DFT results

Within GGA-PBEsol, In2Ga2AlAs5 (space group R3m) is found to have a unit-cell parameter a of 4.123 Å, a lattice constant c of 50.66 Å, a ρ of 5.147 g/cc, a ⟨dNN⟩ of 2.486 Å and a shortest interatomic distance d_min of 2.443 Å.
A neutral Pd-on-Pt antisite defect (site 1 of 4) in orthorhombic Pt3PdSi2 (platinum palladium silicide) (space group No. 38) (relative to the pure elements, supercell of 36 atoms) was studied in r²SCAN (remark: doubtful: it includes the strain energy of another functional's geometry), where its formation energy E_f equals 0.00 eV.
A free-standing 2D crystal of orthorhombic VCrO2Cl2 (space group No. 25) (2 layers thick) was studied in LDA+U, where its cleavage energy equals 0.19 J m-2.
A (110)-oriented surface of orthorhombic MnCoNi2 intermetallic (space group No. 47) (t_film = 7.9 Å) was studied in LDA (remark: not the ground state), where its spin polarization ratio near the Fermi energy equals -11.73 %.
the rhombohedral ordered Cd0.5Zn0.5Te(11-20) surface (space group No. 160) (t_film = 4.5 Å) was studied in GGA-PBE, where its computed lowest direct band-gap energy E_dir equals 2.115 eV.
A (10-10)-oriented surface of trigonal AuCuSn2 intermetallic (space group No. 164) (t_film = 14.9 Å) was studied in GGA-PBEsol (remark: doubtful: it includes the strain energy of another functional's geometry), where its specific surface energy equals 0.88 J m-2.
Within GGA-PBEsol, the (101) surface of BeTa2 (space group I4/mcm) (9.4 Å film) is found to have a WF of 4.15 eV.
A neutral vacant As site in trigonal K2As2SnS6 (space group No. 147) (relative to the pure elements, supercell of 33 atoms) was studied in PET-OMat-S (machine-learned potential), where its formation energy E_f equals 1.18 eV.
A (100)-oriented surface of tetragonal Ag2CuAl intermetallic (space group No. 119) (t_film = 5.7 Å) was studied in GGA-PBEsol, where its specific surface energy equals 1.36 J m-2.
The (010) surface of CV2 (space group Pbcn) (11.4 Å film) was studied in LDA, where its WF equals 3.86 eV.
Within GGA-PBEsol, Te incorporated on the Cl sublattice (site 2 of 2) in trigonal Mg4AsCl5 (space group No. 157) (substitution level 1/15) is found to have a net spin magnetic moment per cell of 0.999 Bohr magnetons and a largest local magnetic moment (spin contribution) of 0.420 Bohr magnetons.
Within r²SCAN, the trigonal ditantalum nitride(10-10) surface (space group No. 164) (t_film = 10.8 Å) (remark: doubtful: it includes the strain energy of another functional's geometry) is found to have a specific surface energy of 3.19 J m-2.